Q: What does LDA (VWN) give for the (0001) surface of Sc4HfAl2 in R-3m (21.8 Å film)?
A: The density of states within about 0.2 eV of the Fermi level is 1.284 states/eV per atom.

Task: estimate the DFT-PBEsol result for cubic Ta₃Ga₂N(001) in #213 (thickness t = 3.5 Å).
Answer: density of states within about 0.2 eV of the Fermi level 0.714 states/eV per atom

Task: estimate the revTPSS result for Si substituting for Pb (2-fold site) in AuPb3 in I-42m (4.17% Si).
Answer: density of states within about 0.4 eV of the Fermi level 0.473 states/eV per atom

Task: estimate the hybrid DFT (HSE06) result for monoclinic Al₃VO₆ in #8.
Answer: largest spin moment on one atom 1.861 μB

Q: What does hybrid DFT (HSE06) give for V substituting for Hf in Hf2Zr3TiN6 in C2/m (1 in 6)?
A: The spin polarisation near the Fermi level is -7.34 % and the largest spin moment on one atom is 2.037 μB.

Q: What does PET-OMat-S (machine-learned potential) give for Mg3CdIr4Rh4Al4 in P-43m?
A: The transverse speed of sound in a polycrystal is 2.902 km/s and the elastic Debye temperature is 394.9 K.

Task: estimate the PET-OMat-S (machine-learned potential) result for hexagonal Mg₃Sc₃Pd₂Au in #189.
Answer: volume 19.8 Å³/atom

Task: estimate the r²SCAN+rVV10 result for Ni substituting for Ga in CuHg2GaSe4 in I-4 (1 in 5) (remark: doubtful: the moment doesn't fit the electron count, so bands are partly filled on this k-mesh).
Answer: computed gap between filled and empty levels 0.000 eV